Crystal  Symmetry  System  Method  Workfunction [eV]
TaH (tantalum monohydride)  Cccm, #66  (110) slab, outermost layer a half-occupied layer of Ta, subsurface TaH2  r2SCAN meta-GGA  4.4
Lu3Cu4Si4  Immm  (100) surface, ending in Lu3Cu4Si4 over Lu3Cu4Si4  r2SCAN meta-GGA  4.2
HfZrAu(101)  I4mm, #107  outermost layer Au, subsurface Hf  r2SCAN meta-GGA  4.3
Sc4SbTe4(101)  C2/m, #12  outermost layer Sc4SbTe4, subsurface Sc4SbTe4  r2SCAN+rVV10  4.1
Ca3Pd2Ag(103)  P4/mmm, #123  outermost layer Ca3Pd2Ag, subsurface Ca3Pd2Ag  r2SCAN meta-GGA  2.8
V3S(110)  P42/nbc, #133  outermost layer V, subsurface 2 V  r2SCAN meta-GGA  3.3
HfRhGa(10-10)  P-62m, #189  outermost layer a half-occupied layer of Ga, subsurface HfRhGa  r2SCAN meta-GGA  4.4
Mn6N(010)  C2/m, #12  outermost layer Mn2N, subsurface 2 Mn  r2SCAN meta-GGA  3.4